DFT results

Crystal & Space group & Case & Theory & Remark & Surface energy [J/m2] \\
\hline
Au-Ga-Sn compound Au₂GaSn₂ & Cmc2₁ & (010) facet, thickness t = 13.0 Å & r²SCAN+rVV10 & - & 0.78 \\
(010)-oriented caesium sulfide surface & Pnma & thickness t = 13.2 Å & r2SCAN & - & 0.23 \\
Mn-Ni compound MnNi₂ & I4₁/amd & (001) facet, thickness t = 16.2 Å & LDA & doubtful: it includes the strain energy of another functional's geometry & 2.66 \\
PtGeTe & P213 & (001) surface, 9.4 Å film & HSE06 & doubtful: it includes the strain energy of another functional's geometry & 0.79 \\